[DFT (r2SCAN)] In-site-doped InGaZnO4 (R3m, Sb/(Sb + In) = 4 at.%, N_Sb = 4.9×10²⁰ cm⁻³), undoped r2SCAN cell shape and volume, crystal with Ga layers distinct from Zn layers, periodically placed neutral dopants (remark: not checked against measurements): average relative lattice constant change expected on relaxing the supercell = 0.092 %, fractional change in the c lattice constant if the supercell were relaxed = 0.016 %, basal-plane strain upon cell relaxation = 0.129 %, ratio of linear lattice strain to dopant concentration, ε/N = 1.87 Å3, calculated energy gap change attributable purely to doping-induced lattice strain = -0.009 eV
[r2SCAN+rVV10] 2H-MoTe2 (P63/mmc) with Se on 2.08% of the Te sites (5.4×10²⁰ cm⁻³), bulk layered crystal, periodic array of neutral dopants, at the undoped r2SCAN+rVV10 lattice (remark: not checked against measurements): average relative lattice constant change expected on relaxing the supercell = -0.115 %, fractional change in the c lattice constant if the supercell were relaxed = -0.049 %, basal-plane strain upon cell relaxation = -0.149 %, ratio of linear lattice strain to dopant concentration, ε/N = -2.13 Å3, calculated energy gap change attributable purely to doping-induced lattice strain = 0.001 eV